Computed values

Calculations on Co2Pt2Ni3 (P-1) with PBEsol+DMFT yield a max. long-lived d moment (PM state) of 1.167 μB, a max. d-shell μ_inst of 1.748 μB and a ratio of the quasiparticle effective mass to the band mass of 2.362.